## β-Si3N4(10-10) with 4.5 NH2 and 4.5 NH per nm², Zr atom (bonded to 4 Cl, and to 2 N of the surface) of intact adsorbed ZrCl4, coverage 0.76 per nm²
HSE06 ΔSCF on r2SCAN+rVV10 geometries results
remark: its lab check passed, but had no case like this; its calibration, in a metal, may not carry over; less sure for a transition metal in a compound
Zr 3d5/2 binding energy (referenced to the vacuum level of the adsorbate-free surface, calibrated to one measured line): 186.25 eV

## one palladium atom replacing a host atom in the outermost atomic plane of the stepped (101̄5) face of ruthenium
BEEF-vdW on rescaled rev-vdW-DF2 geometries results
remark: the same calculation in rev-vdW-DF2 missed its lab check on pure metals
formation energy of substitutional Pd on the Ru site (referenced to the elemental solids): -0.62 eV
solute segregation energy (zero at the corresponding site 3.9 Å deep, negative where this site is more stable): -1.18 eV

## Si at the Ru/Ti coincidence interface (Ru(0001) ∥ Ti(0001)), solute on the most open Ru site, 1.01 nm² per solute atom, 16:13 surface-cell match, 13.9° rotation, Ti strain 2.2% and 2.2%
DFT-r2SCAN results
remark: not checked against measurements; an idealized interface, with no sites tried inside the Ti; a lower structure may exist
segregation energy relative to a substitutional site in bulk Ru (negative = favorable segregation): -0.66 eV

## a-In–Ga–Zn–O with cation ratio In:Ga:Zn = 1:1:2, Zn atom (bonded to 4 O; 2.83 Å from the defect) at interstitial H (charge +1; as a hydroxyl; nearest metals Ga at 2.4 Å, Zn at 2.5 Å, Ga at 2.7 Å, Zn at 2.8 Å and In at 2.9 Å)
DFT-r2SCAN results
remark: not checked against measurements; a learned potential made the glass; without the cell's charged background, about 0.2 eV higher per unit of positive charge; with the core hole its sign may differ
initial-state Zn 1s core-level shift (CLS) from the mean Zn binding energy in the defect-free film: 0.08 eV
initial-state Zn 1s core-level binding energy shift relative to the same atom in the defect-free structure: 0.24 eV

## alpha-Al₂O₃ [R3̄c], N–Mg complex (N(O)–Mg(Al)), charge 0, spin 1, about C1 symmetry, nucleus: Al with 5 O at 1.80 to 1.94 Å and 1 N at 2.25 Å, 2.25 Å from the atom with the most spin
PBEsol on HSE06 geometries results
²⁷Al quadrupolar coupling constant: 3.73 MHz
Voronoi spin population of the atom: 0.017 electrons

## shorted metal-ferroelectric-metal structure of Pca2_1 ZrO₂(001) with N-terminated WN(0001) as top and bottom electrodes, single-domain film of 8 cation layers, sharp interfaces, WN (NiAs structure) strained to the film lattice, P relative to cubic fluorite
PBEsol on r2SCAN+rVV10 geometries results
remark: the same calculation in HSE06 missed its lab check; the electrode is strained by up to 6.8%; an electrode reconstructed
Φn (P pointing away from the interface): 0.91 eV
Φn (P pointing toward the interface): 2.89 eV
hole Schottky barrier height with polarization pointing toward the interface: 0.99 eV

## α-cristobalite SiO₂(101) surface with 2.4 OSi(CH3)3 and 2.4 OH groups per nm², O atom (in a molecule with no bond to the surface; bonded to C; accepting an H bond from O) of intact adsorbed CF3COOH, adsorbate coverage of 0.61 per nm²
r2SCAN on r2SCAN+rVV10 geometries results
remark: one of several forms of this termination; at best metastable, as a reacted form is lower
Q_Bader of O (ground state): -1.19 e
q_Bader(O) with the core hole (hole charge included): -0.67 e
change in adsorbate Bader electron population from the ground state to the core-hole state (overestimates electron transfer): 0.09

## monolayer of NbOI₂-type TaOClBr (Cl and Br on alternate bridges, with the metals paired across Cl), in a form with the metals paired across the other halogen, from a polar start, on its own relaxed lattice
DFT (LDA) results
remark: not checked against measurements; it has no polar well
energy referenced to the polar configuration: 19.48 meV per 8-atom cell

## m-HfO₂, F–Ba complex (F(O)–Ba(Hf)), 3-fold Hf-coordinated O site, mean distance 2.08 Å, total magnetic moment 1 μB for q = -2 and 0 μB for q = -3
DD-r2SCAN results
remark: it has rearranged away from the named sites; one charge is never the lowest (negative U)
mass-weighted displacement ΔQ between charge states -2 and -3: 2.39 amu^½ Å
max. atomic displacement, -2/-3: 0.12 Å

## Re [P6₃/mmc], Y diffusion via vacancies, substituting for Re, as a complex with a vacant Re site
DFT-r2SCAN results
Bader charge of Y in the lowest-energy configuration: 1.35 e
magnetic moment of the yttrium atom in the minimum-energy configuration: 0 Bohr magnetons
relaxation volume in the lowest-energy state: 3.5 Å³
shortest Y-Re distance in the lowest-energy state: 2.64 Å

## 4H-SiC substrate with its polar faces covered by nitrided SiO₂, O vacancy (charge +1; spin moment 1 μB; 5.4 Å into the amorphous SiO2 from the interface at the C face (000-1) of 4H-SiC; nearest its centre are Si at 2.4 Å, O at 2.4 Å and O at 2.4 Å) in a stack
PBEsol on HSE06 geometries results
remark: atoms' shifts narrowly missed their lab check; one small model of the interface; the carrier is trapped on other atoms nearby
defect-induced Si 2p XPS binding energy shift in the initial-state approximation for the one atom of the higher-valued of 2 types located 4.0 Å from the center of the defect: 0.84 eV
defect-induced ΔEB(O 1s) (initial state, one atom 4.0 Å from the defect center, lower of 2 distinct values there): -0.53 eV
defect-induced O 1s XPS binding energy shift in the initial-state approximation for the one atom of the higher-valued of 2 types located 4.0 Å from the center of the defect: 0.25 eV
initial-state shift in the 1s binding energy of one oxygen atom caused by the defect centered 4.2 Å away: 2.60 eV

## ZnF2(110) with one added ZnF2 unit, reaction Zn(HCOO)2* → Zn(HCOO)2(g) at the added Zn atom (originally bonded to 5 F), 1.65 nm² cell
ωB97M-V//r2SCAN+rVV10 results
remark: not checked against measurements
desorption energy of the etching product: 3.03 eV

## a-In–Ga–Zn–O with cation ratio In:Ga:Zn = 2:2:1, Ga atom (bonded to 4 O; 3.81 Å from the defect) at interstitial H (charge +1; as a hydroxyl; nearest metals In at 2.7 Å, Zn at 2.9 Å, In at 3.0 Å, Zn at 3.0 Å and In at 3.0 Å)
HSE06 on r2SCAN geometries results
remark: such values missed their lab check; a learned potential made the glass; includes a lasting rearrangement of the glass; the sign means little, as η is near 1
⁷¹Ga C_Q: 16.4 MHz

## the reaction SiH2Cl2* → SiHCl2* + H* on Si-terminated Mo3Si(110) precovered with 3.7 PF3 per nm², 1.35 nm² cell
rev-vdW-DF2 results
remark: the layer rearranges into a higher form than its reference, and a lower one may exist
Si-H separation at the saddle point for the dissociating bond: 2.21 Å
imaginary frequency of the transition state (magnitude, rigid slab): 535 cm⁻¹
net QTAIM charge on the adsorbate in the transition state: -0.49 e
zero-point energy contribution to the forward activation barrier: -0.06 eV

## 1L MoS₂ covered by amorphous Al₂O₃, S atom (bonded to 3 Mo at 2.35 to 2.36 Å; 3.1 Å from the defect's centre; 1.5 Å into the monolayer MoS2 from the other interface) at an S vacancy (charge 0; 1.6 Å into the monolayer MoS2 from the interface) in a stack
r2SCAN ΔSCF on HSE06+D3(BJ) geometries results
remark: atoms' shifts narrowly missed their lab check; one small model of the interface
change in the same atom's S 2p binding energy on introducing the defect: -0.03 eV

## gaseous B(NH2)2, name: diamidoboron
binary-encounter-Bethe (BEB) theory on G0W0 levels//ωB97X-D3(BJ) results
remark: this method missed its lab check
maximum total EI cross section: 7.74 Å²